Task: estimate the PBEsol+SOC result for Co2NiAl (I-4m2).
Answer: density of states within about 0.2 eV of the Fermi energy 0.933 states/eV per atom, largest local spin magnetic moment μ_spin 1.368 μB and maximum absolute local orbital moment 0.069 μB

Task: estimate the rMS-RPBEl result for the (100) surface plane of Nb5Bi (Cmmm) (film thickness 6.9 Å) (remark: doubtful).
Answer: density of states within about 0.2 eV of the Fermi energy 0.914 states/eV per atom